compound & system & method & remark & result \\
\hline
pristine am-Al$_2$O$_3$ surface & surface Al atom (bonded to 3 O, and to O of the adsorbate; 0.2 Å below the adsorbate-free surface's top heavy atom) beside adsorbed atomic O, surface coverage 0.90 nm⁻² & HSE06 ΔSCF on r2SCAN+rVV10 geometries & one small patch, and a learned potential made the glass; its calibration, in a metal, may not carry over & Al 2p3/2 core ionization energy (relative to the vacuum level of the surface with no adsorbate, calibrated using one experimental peak) 79.86 eV \\
bare Ru(0001) slab & Al atom (bonded to 3 Cl, and to 3 Ru of the surface) of intact adsorbed AlCl3, surface coverage 0.99 nm⁻² & RPBE ΔSCF on r2SCAN+rVV10 geometries & its lab check passed, but had no case like this; its calibration, in a metal, may not carry over; at best metastable, as a reacted form is lower & Al 2p3/2 core-level binding energy relative to E$_F$ (calibrated against one experimental peak) 73.52 eV \\
bare β-Si$_3$N$_4$ (0001) surface & Al atom (bonded to 2 C and Cl, and to N of the surface) of intact adsorbed AlMe2Cl, surface coverage 0.67 nm⁻² & HSE06 ΔSCF on r2SCAN+rVV10 geometries & its lab check passed, but had no case like this; the surface is metastable, as it has a lower form; its calibration, in a metal, may not carry over; at best metastable, as a reacted form is lower & Al 2p3/2 core ionization energy (relative to the vacuum level of the surface with no adsorbate, calibrated using one experimental peak) 81.04 eV \\
bare Si(100), with buckled dimers (p(2×2)) & Al atom (in C4H10Al; bonded to 2 C, and to 2 Si of the surface) of reacted AlEt3 (split into C4H10Al (on Si) and C2H5 (on Si)), coverage 0.85 per nm² & PBEsol ΔSCF on r2SCAN+rVV10 geometries & its lab check passed, but had no case like this; its calibration, in a metal, may not carry over; other products may be lower & Al 2p3/2 core ionization energy (relative to the vacuum level of the surface with no adsorbate, calibrated using one experimental peak) 77.15 eV \\
Si-terminated bare CoSi$_2$(111) surface (outermost trilayer Si-Co-Si) & Al atom (bonded to 3 Cl, and to Co of the surface) of intact adsorbed AlCl3, surface coverage 0.91 nm⁻² & RPBE ΔSCF on r2SCAN+rVV10 geometries & its lab check passed, but had no case like this; its calibration, in a metal, may not carry over & Al 2p3/2 core-level binding energy relative to E$_F$ (calibrated against one experimental peak) 74.08 eV \\
bare RuAl(110) & surface Al atom (bonded to 6 Ru and 3 Al, and to O of the adsorbate; level with the adsorbate-free surface's top heavy atom) beside reacted HCOOH (split into CHO2 (on Al and Ru) and H (on Ru)), coverage 1.00 per nm² & RPBE ΔSCF on r2SCAN+rVV10 geometries & its lab check passed, but had no case like this; its calibration, in a metal, may not carry over; other products may be lower & Al 2p3/2 core-level binding energy relative to E$_F$ (calibrated against one experimental peak) 72.40 eV \\
bare Al(111) slab & surface Al atom (bonded to 8 Al, and to 2 O of the adsorbate; 0.2 Å above the adsorbate-free surface's top heavy atom) beside reacted O2 (split into 2 × O (on Al)), surface coverage 0.91 nm⁻² & r2SCAN ΔSCF on r2SCAN+rVV10 geometries & its lab check passed, but had no case like this; other products may be lower & Al 2p3/2 core-level binding energy relative to E$_F$ (calibrated against one experimental peak) 73.61 eV; Al 2p3/2 CLS relative to the substrate component 0.96 eV; ΔBE_initial(Al 2p3/2) vs. substrate peak 0.54 eV; final-state (screening) contribution to the Al 2p3/2 binding energy shift from the substrate line 0.42 eV \\
α-cristobalite SiO$_2$(101) slab with single (Q3) silanols at a coverage of 4.9 nm⁻² & Al atom (in AlClHO; bonded to O and Cl, and to 2 O of the surface) of the adsorbed product of the step O-AlCl2* + H2O → O-AlCl(OH)* + HCl (earlier: AlCl3 monomer binds at O-H and loses Cl as HCl), surface coverage 0.61 nm⁻² & HSE06 ΔSCF on r2SCAN+rVV10 geometries & its lab check passed, but had no case like this; its calibration, in a metal, may not carry over; the product may have lower forms & Al 2p3/2 core ionization energy (relative to the vacuum level of the surface with no adsorbate, calibrated using one experimental peak) 80.71 eV \\
clean (110) surface of NiAl & surface Al atom (bonded to 6 Ni and 2 Al, and to Cl of the adsorbate; 0.2 Å above the adsorbate-free surface's top heavy atom; one of 2 alike) beside intact adsorbed GaCl3, surface coverage 1.08 nm⁻² & r2SCAN ΔSCF on r2SCAN+rVV10 geometries & its lab check passed, but had no case like this; its calibration, in a metal, may not carry over; at best metastable, as a reacted form is lower & Al 2p3/2 core-level binding energy relative to E$_F$ (calibrated against one experimental peak) 72.93 eV \\
bare cubic TaN(100), distorted & Al atom (bonded to 3 C, and to N of the surface) of intact adsorbed AlMe3, coverage 0.65 per nm² & RPBE ΔSCF on r2SCAN+rVV10 geometries & its lab check passed, but had no case like this; the thin slab distorts; the surface is metastable, as it has a lower form; the slab is probably too thin, so it may be 0.4 eV off; its calibration, in a metal, may not carry over & Al 2p3/2 core-level binding energy relative to E$_F$ (calibrated against one experimental peak) 73.84 eV \\
AlN (10-10) face with all top aluminum sites singly occupied by NH$_2$ and all top nitrogen sites singly occupied by hydrogen & Al atom (in CH3Al; bonded to C, and to 3 N of the surface) of the adsorbed product of the step N-H* + N-AlMe2* → (N)2AlMe* + CH4 (earlier: AlMe3 monomer binds at N-H and loses Me as CH4), surface coverage 1.08 nm⁻² & r2SCAN ΔSCF on r2SCAN+rVV10 geometries & its lab check passed, but had no case like this; its calibration, in a metal, may not carry over; the product may have lower forms & Al 2p3/2 core ionization energy (relative to the vacuum level of the surface with no adsorbate, calibrated using one experimental peak) 77.57 eV \\
bare Cu(111) & Al atom (bonded to 3 Br, and to 3 Cu of the surface) of intact adsorbed AlBr3, coverage 1.14 per nm² & RPBE ΔSCF on r2SCAN+rVV10 geometries & its lab check passed, but had no case like this; its calibration, in a metal, may not carry over & Al 2p3/2 core-level binding energy relative to E$_F$ (calibrated against one experimental peak) 73.89 eV \\
InGaZnO$_4$ (amorphous, 6.9 surface OH per nm²) & Al atom (in AlClHO; bonded to O and Cl, and to 2 O of the surface) of the adsorbed product of the step O-AlMeCl* + H2O → O-AlCl(OH)* + CH4 (earlier: AlMe2Cl monomer binds at O-H and loses Me as CH4), surface coverage 0.86 nm⁻² & PBEsol ΔSCF on r2SCAN+rVV10 geometries & its lab check passed, but had no case like this; one small patch, and a learned potential made the glass; the surface is metastable, as it has a lower form; its calibration, in a metal, may not carry over; the product may have lower forms & Al 2p3/2 core ionization energy (relative to the vacuum level of the surface with no adsorbate, calibrated using one experimental peak) 79.01 eV \\
fluorinated MgO(111), with 13.1 bridging F per nm² & Al atom (bonded to 3 Cl, and to F of the surface) of intact adsorbed AlCl3, surface coverage 1.09 nm⁻² & HSE06 ΔSCF on r2SCAN+rVV10 geometries & its lab check passed, but had no case like this; its calibration, in a metal, may not carry over & Al 2p3/2 core ionization energy (relative to the vacuum level of the surface with no adsorbate, calibrated using one experimental peak) 80.78 eV \\
gaseous (ethyldimethylamine)trihydridoaluminium (AlH3(NEtMe2)) & Al atom (bonded to 3 H and N), isolated molecule & RPBE ΔSCF on r2SCAN+rVV10 geometries & its lab check passed, but lacked some of these elements; its calibration, in a metal, may not carry over & E$_B$(Al 2p3/2) (E$_{vac}$ = 0, calibrated to one experimental line) 78.38 eV \\